DFT results

rev-vdW-DF2 run on Ti2PdNiSi4 in Pm (remark: doubtful: it includes the strain energy of another functional's geometry) finished: E_f = -0.5 eV per atom
hybrid DFT (HSE06) run on K4Au2PBi in Amm2, -2% uniaxial strain along [100] finished: cell volume per atom = 33 A^3/atom